[optB88-vdW] Ba₃Ti₂PbO₉ (barium titanium lead oxide) (Cmmm): mean electron effective mass = 0.48 m_e
[DFT (PBE)] HfZr₃O₈ (hafnium zirconium oxide) (Amm2), +0.75% biaxial strain parallel to (001): mean electron effective mass = 0.83 m_e